Q: What does MACE-MPA-0 (machine-learned potential) give for Na4O12IBr3 (space group R3)?
A: The bulk elastic modulus is 22 GPa.

Task: estimate the MACE-MPA-0 (machine-learned potential) result for Al2NiPt (space group P2_1, monoclinic).
Answer: bulk elastic modulus 173 GPa

Q: What does PET-MAD-S 1.6 (machine-learned potential) give for ZnMg3O4 (space group P-43m, cubic)?
A: The bulk elastic modulus is 129 GPa.

Q: What does PET-OMAD-S (machine-learned potential) give for PtTiSi2 (space group Pmn2_1, orthorhombic)?
A: The bulk elastic modulus is 168 GPa.

Q: What does GGA-PBEsol give for RuC2 (space group Pmmn, orthorhombic)?
A: The bulk elastic modulus is 194 GPa.

Q: What does PET-OMAD-S (machine-learned potential) give for Zn2MgCdTe4 (space group Pm, monoclinic)?
A: The bulk elastic modulus is 42 GPa.

Q: What does SevenNet-0 (machine-learned potential) give for NbTa2C3 (space group I4/mmm, tetragonal)?
A: The bulk elastic modulus is 308 GPa.

Task: estimate the SevenNet-l3i5 (machine-learned potential) result for Ni2GeSi (space group Pmc2_1, orthorhombic).
Answer: bulk elastic modulus 164 GPa